crystal	system	functional	remark	result
H₃O⁺-promoted hydrolysis of the Si–N bond of the Si3N4 model cluster Si(NH₂)₃-NHSi(NH₂)₃ in water	3 further explicit waters, etchant at 1 mol/L, a second alternative to the lowest path found, associative path	ωB97M-V/C-PCM//B3LYP-D4	this method missed its lab check; ωB97M-V's Si-N barriers are far below those from measured etch rates	ΔG‡ at 25 °C (maximum rise in G from the reactants or any prior minimum) 70.7 kJ/mol
Si–N bond cleavage by HF together with H₃O⁺ in the silicon nitride cluster model Si(NH₂)₃-N(SiH₃)₂ in aqueous solution	3 further explicit waters, etchant at 1 mol/L, its parts already together, an alternative to the lowest path found, associative path	ωB97M-V/C-PCM//B3LYP-D4	this method missed its lab check; ωB97M-V's Si-N barriers are far below those from measured etch rates	ΔG‡ at 25 °C (maximum rise in G from the reactants or any prior minimum) 97.7 kJ/mol
hydrolysis of the Ge–S bond in the GeS₂ cluster model GeH₂(OH)-SGeH₃ by H2O in aqueous solution	3 further explicit waters, in pure water, an alternative to the lowest path found, direct path with no adduct	ωB97M-V/SMD//B3LYP-D4	this method missed its lab check	ΔG‡ at 25 °C (maximum rise in G from the reactants or any prior minimum) 102.0 kJ/mol
the aqueous cleavage of the Si-O bond of Si(OH)3-OSiH3 (a cluster model of SiO2) by HF2⁻	4 further explicit waters, etchant at 1 mol/L, associative path	r2SCAN-D4/SMD//B3LYP-D4	this method missed its lab check	ΔG‡ at 25 °C (maximum rise in G from the reactants or any prior minimum) 47.1 kJ/mol; log10 of the per-bond transition state theory rate in s⁻¹ at 25 °C in 1 M etchant 4.5
hydrolysis of the Si–O bond of SiF₃-OGe(OH)₃ (a cluster model of SiGe oxide) in aqueous solution	3 further explicit waters, in pure water, associative path	ωB97M-V/C-PCM//B3LYP-D4	this method missed its lab check	ΔG‡ at 25 °C (maximum rise in G from the reactants or any prior minimum) 32.7 kJ/mol; log10 of the Eyring rate constant per bond (s⁻¹) in pure water at 25 °C 7.1
the aqueous cleavage of the Ga-O bond of Ga(OH)2(H2O)-OIn(OH)2(H2O) (a cluster model of an oxide of In, Ga, Zn or Sn, such as IGZO or ITO) by HCl	3 further explicit waters, etchant at 1 mol/L, its parts already together, a path on which the metal first binds the new group	LC-ωPBE-D3(BJ)/SMD//B3LYP-D4	this method missed its lab check; rough, as its top isn't a saddle; the metal has fewer neighbors than in many solids, so may react far more easily than its film; the metal may hold too few waters; ωB97M-V's barriers on metals are below measured ones; forms with a further bridge, which can be much lower, were left out	ΔG‡ at 25 °C (maximum rise in G from the reactants or any prior minimum) 31.1 kJ/mol; common logarithm of the transition-state theory (TST) rate per bond per second with 1 molar pre-associated etchant at 25 °C 7.3
F⁻-assisted Ge–Si bond oxidation by H₂O₂ in water for the Ge(SiH₃)(OH)₂-SiH₃ cluster model of SiGe	3 further explicit waters, etchant at 1 mol/L, its parts already together, multistep oxidation	r2SCAN-D4/SMD//B3LYP-D4	this method missed its lab check; ωB97M-V's barriers for Ge and SiGe are far above those from measured etch rates	ΔG‡ at 25 °C (maximum rise in G from the reactants or any prior minimum) 55.9 kJ/mol; common logarithm of the transition-state theory (TST) rate per bond per second with 1 molar pre-associated etchant at 25 °C 3.0
reaction Ge(GeH₃)₃-GeH₃ + HF₂⁻ (Ge-Ge cleavage, aqueous, Ge cluster model)	3 further explicit waters, etchant at 1 mol/L, direct path with no adduct	ωB97M-V/SMD//B3LYP-D4	this method missed its lab check; ωB97M-V's barriers for Ge and SiGe are far above those from measured etch rates	ΔG‡ at 25 °C (maximum rise in G from the reactants or any prior minimum) 169.6 kJ/mol; log10 of the per-bond transition state theory rate in s⁻¹ at 25 °C in 1 M etchant -16.9; dilute-limit log k at 25 °C (k = second-order Eyring rate constant per bond in M⁻¹ s⁻¹) -16.9
the aqueous cleavage of the Si-H bond of SiH(SiH3)2-H (a cluster model of silicon) by water	2 further explicit waters, in pure water, direct path with no adduct	ωB97M-V/SMD//B3LYP-D4	this method missed its lab check	ΔG‡ at 25 °C (maximum rise in G from the reactants or any prior minimum) 145.8 kJ/mol; log10 of the Eyring rate constant per bond (s⁻¹) in pure water at 25 °C -12.8
aqueous cleavage of the Si-O bond of SiF3-OB(OH)3⁻ (a cluster model of borosilicate glass) by F⁻	3 further explicit waters, etchant at 1 mol/L, an alternative to the lowest path found, associative path	ωB97M-V/SMD//B3LYP-D4	this method missed its lab check; continuum solvation is poor at so high a charge	ΔG‡ at 25 °C (maximum rise in G from the reactants or any prior minimum) 52.5 kJ/mol
the aqueous cleavage of the Si-N bond of Si(OH)3-NH2 (a cluster model of silicon nitride) by F⁻	4 further explicit waters, etchant at 1 mol/L, associative path	ωB97M-V/C-PCM//B3LYP-D4	this method missed its lab check; ωB97M-V's Si-N barriers are far below those from measured etch rates	ΔG‡ at 25 °C (maximum rise in G from the reactants or any prior minimum) 40.9 kJ/mol; log10 of the per-bond transition state theory rate in s⁻¹ at 25 °C in 1 M etchant 5.6
aqueous cleavage of the Si-O bond of Si((CH2)3NH2)(OH)2-OSiH3 (a cluster model of a low-k film or a silane's monolayer) by water	3 further explicit waters, in pure water, an alternative to the lowest path found, associative path	r2SCAN-D4/SMD//B3LYP-D4	this method missed its lab check	ΔG‡ at 25 °C (maximum rise in G from the reactants or any prior minimum) 62.9 kJ/mol
the aqueous cleavage of the Si-Si bond of Si(SiH3)2(OH)-SiH3 (a cluster model of silicon) by two HF	3 further explicit waters, etchant at 1 mol/L, its parts already together, associative path	ωB97M-V/SMD//B3LYP-D4	this method missed its lab check	ΔG‡ at 25 °C (maximum rise in G from the reactants or any prior minimum) 104.3 kJ/mol; common logarithm of the transition-state theory (TST) rate per bond per second with 1 molar pre-associated etchant at 25 °C -5.5
H₃PO₄-mediated V–O bond scission in the V₂O₅ model cluster VO(OH)₂-OVO(OH)₂ in water	3 further explicit waters, etchant at 1 mol/L, an alternative to the lowest path found, a path on which the metal first binds the new group	r2SCAN-D4/SMD//B3LYP-D4	this method missed its lab check; the metal has fewer neighbors than in many solids, so may react far more easily than its film; the metal may hold too few waters; ωB97M-V's barriers on metals are below measured ones; forms with a further bridge, which can be much lower, were left out	ΔG‡ at 25 °C (maximum rise in G from the reactants or any prior minimum) 53.5 kJ/mol
Si–Si oxidation reaction between the HO₂⁻ anion and the Si(OH)₃–SiH₂OH molecular cluster model of silicon in water	3 further explicit waters, etchant at 1 mol/L, multistep oxidation	DLPNO-CCSD(T)/CBS//B3LYP-D4 plus ωB97M-V/SMD solvation	this method missed its lab check; rough, as its top isn't a saddle	ΔG‡ at 25 °C (maximum rise in G from the reactants or any prior minimum) 29.4 kJ/mol; log10 of the per-bond transition state theory rate in s⁻¹ at 25 °C in 1 M etchant 7.6
HCl-mediated Ga–Sb bond scission in the GaSb model cluster GaCl₂(H₂O)-SbH₂ in water	3 further explicit waters, etchant at 1 mol/L, its parts already together, a path on which the metal first binds the new group	ωB97M-V/C-PCM//B3LYP-D4	this method missed its lab check; the metal has fewer neighbors than in many solids, so may react far more easily than its film; the metal may hold too few waters; ωB97M-V's barriers on metals are below measured ones	ΔG‡ at 25 °C (maximum rise in G from the reactants or any prior minimum) 82.3 kJ/mol; common logarithm of the transition-state theory (TST) rate per bond per second with 1 molar pre-associated etchant at 25 °C -1.6
neutral aqueous hydrolysis of Si(OH)F₂-H at the Si–H bond	3 further explicit waters, in pure water, associative path	r2SCAN-D4/SMD//B3LYP-D4	this method missed its lab check	ΔG‡ at 25 °C (maximum rise in G from the reactants or any prior minimum) 52.9 kJ/mol; log10 of the Eyring rate constant per bond (s⁻¹) in pure water at 25 °C 3.5
aqueous-phase HCl attack cleaving the Zr–N linkage of the Zr(OH)₃-NHZr(OH)₃ cluster representing an oxidized zirconium nitride surface	3 further explicit waters, etchant at 1 mol/L, its parts already together, a path on which the metal first binds the new group	ωB97M-V/C-PCM//B3LYP-D4	this method missed its lab check; rough, as its top isn't a saddle; the metal has fewer neighbors than in many solids, so may react far more easily than its film; the metal may hold too few waters; ωB97M-V's barriers on metals are below measured ones; forms with a further bridge, which can be much lower, were left out	ΔG‡ at 25 °C (maximum rise in G from the reactants or any prior minimum) 85.0 kJ/mol; common logarithm of the transition-state theory (TST) rate per bond per second with 1 molar pre-associated etchant at 25 °C -2.1
aqueous oxidation of the Si-H bond of SiH(SiH3)2-H (a cluster model of silicon) by H2O2 with HF	3 further explicit waters, etchant at 1 mol/L, its parts already together, one-step oxidation	LC-ωPBE-D3(BJ)/SMD//B3LYP-D4	this method missed its lab check; B3LYP-D4 and ωB97M-V disagree, so the saddle may be misplaced	ΔG‡ at 25 °C (maximum rise in G from the reactants or any prior minimum) 187.3 kJ/mol; common logarithm of the transition-state theory (TST) rate per bond per second with 1 molar pre-associated etchant at 25 °C -20.0
the aqueous cleavage of the Si-O bond of Si(OH)3-OSi(OH)3 (a cluster model of SiO2) by water (helped by HF)	3 further explicit waters, etchant at 1 mol/L, an alternative to the lowest path found, associative path	ωB97M-V/SMD//B3LYP-D4	this method missed its lab check	ΔG‡ at 25 °C (maximum rise in G from the reactants or any prior minimum) 91.3 kJ/mol
aqueous Ta–N bond cleavage by H₂O₂ (O–O bond intact) in the TaO(OH)₂-NHTaO(OH)₂ cluster model of an oxidized tantalum nitride surface	3 further explicit waters, etchant at 1 mol/L, a path on which the metal first binds the new group	PBE0-D3(BJ)/SMD//B3LYP-D4	this method missed its lab check; rough, as its top isn't a saddle; the metal has fewer neighbors than in many solids, so may react far more easily than its film; the metal may hold too few waters; ωB97M-V's barriers on metals are below measured ones; forms with a further bridge, which can be much lower, were left out	ΔG‡ at 25 °C (maximum rise in G from the reactants or any prior minimum) 25.8 kJ/mol; log10 of the per-bond transition state theory rate in s⁻¹ at 25 °C in 1 M etchant 8.3
the aqueous cleavage of the Si-C bond of Si(CH3)2(OH)-CH3 (a cluster model of a low-k organosilicate) by HF	3 further explicit waters, etchant at 1 mol/L, an alternative to the lowest path found, direct path with no adduct	ωB97M-V/SMD//B3LYP-D4	this method missed its lab check	ΔG‡ at 25 °C (maximum rise in G from the reactants or any prior minimum) 175.5 kJ/mol
H₃PO₄-mediated Si–O bond scission in the SiO₂ model cluster SiF₃-OSi(OH)₃ in water	3 further explicit waters, etchant at 1 mol/L, associative path	LC-ωPBE-D3(BJ)/SMD//B3LYP-D4	this method missed its lab check	ΔG‡ at 25 °C (maximum rise in G from the reactants or any prior minimum) 41.8 kJ/mol; log10 of the per-bond transition state theory rate in s⁻¹ at 25 °C in 1 M etchant 5.5
Si–O scission in SiO₂ by NH₂OH(aq) (attacking atom: O, cluster model: Si(OSiH₃)F₂-OSiH₃)	3 further explicit waters, etchant at 1 mol/L, an alternative to the lowest path found, associative path	PBE0-D3(BJ)/SMD//B3LYP-D4	this method missed its lab check	ΔG‡ at 25 °C (maximum rise in G from the reactants or any prior minimum) 53.0 kJ/mol
aqueous cleavage of the Si-O bond of Si(OPO(OH)2)(OSiH3)2-OSiH3 (a cluster model of SiO2) by H3PO4	3 further explicit waters, etchant at 1 mol/L, an alternative to the lowest path found, associative path	ωB97M-V/SMD//B3LYP-D4	this method missed its lab check	ΔG‡ at 25 °C (maximum rise in G from the reactants or any prior minimum) 45.7 kJ/mol
the aqueous cleavage of the Si-N bond of Si(OH)2-NH in the ring Si(OH)2NH(SiH2NH)2 (a cluster model of silicon nitride) by OH⁻	3 further explicit waters, etchant at 1 mol/L, an alternative to the lowest path found, associative path	ωB97M-V/SMD//B3LYP-D4	this method missed its lab check; ωB97M-V's Si-N barriers are far below those from measured etch rates	ΔG‡ at 25 °C (maximum rise in G from the reactants or any prior minimum) 54.6 kJ/mol
cleavage of the SiH₂-Si backbond by F⁻ in water on an edge of the H-capped Si10 cage model of Si(100)	3 further explicit waters, etchant at 1 mol/L, direct path with no adduct	LC-ωPBE-D3(BJ)/SMD//B3LYP-D4	this method missed its lab check	ΔG‡ at 25 °C (maximum rise in G from the reactants or any prior minimum) 116.6 kJ/mol; log10 of the per-bond transition state theory rate in s⁻¹ at 25 °C in 1 M etchant -7.6
aqueous cleavage of the Si-N bond of Si(SiH3)(NH2)2-NHSiH3 (a cluster model of silicon-rich nitride) by H3PO4	3 further explicit waters, etchant at 1 mol/L, associative path	ωB97M-V/C-PCM//B3LYP-D4	this method missed its lab check; probably overstates the barrier, as another protonated group would leave first; ωB97M-V's Si-N barriers are far below those from measured etch rates	ΔG‡ at 25 °C (maximum rise in G from the reactants or any prior minimum) 78.7 kJ/mol; log10 of the per-bond transition state theory rate in s⁻¹ at 25 °C in 1 M etchant -1.0
the aqueous cleavage of the In-P bond of InCl2(H2O)-PH2 (a cluster model of InP) by HCl	3 further explicit waters, etchant at 1 mol/L, its parts already together, a path on which the metal first binds the new group	LC-ωPBE-D3(BJ)/SMD//B3LYP-D4	this method missed its lab check; the metal has fewer neighbors than in many solids, so may react far more easily than its film; the metal may hold too few waters; ωB97M-V's barriers on metals are below measured ones	ΔG‡ at 25 °C (maximum rise in G from the reactants or any prior minimum) 35.1 kJ/mol; common logarithm of the transition-state theory (TST) rate per bond per second with 1 molar pre-associated etchant at 25 °C 6.6
the aqueous cleavage of the Si-N bond of Si(NHSiH3)(NH2)2-NH2 (a cluster model of silicon nitride) by water	3 further explicit waters, in pure water, an alternative to the lowest path found, associative path	ωB97M-V/SMD//B3LYP-D4	this method missed its lab check; ωB97M-V's Si-N barriers are far below those from measured etch rates	ΔG‡ at 25 °C (maximum rise in G from the reactants or any prior minimum) 78.4 kJ/mol
Si–O bond cleavage in SiH(OSiH₃)₂–OSiH₃ (HSQ cluster model) by H2O in aqueous solution	3 further explicit waters, in pure water, associative path	r2SCAN-D4/SMD//B3LYP-D4	this method missed its lab check	ΔG‡ at 25 °C (maximum rise in G from the reactants or any prior minimum) 72.0 kJ/mol; log10 of the Eyring rate constant per bond (s⁻¹) in pure water at 25 °C 0.2
the aqueous cleavage of the Si-Cl bond of Si(OSiH3)2(OH)-Cl (a cluster model of SiO2 with leftover Cl) by water	3 further explicit waters, in pure water, an alternative to the lowest path found, direct path with no adduct	LC-ωPBE-D3(BJ)/SMD//B3LYP-D4	this method missed its lab check	ΔG‡ at 25 °C (maximum rise in G from the reactants or any prior minimum) 50.8 kJ/mol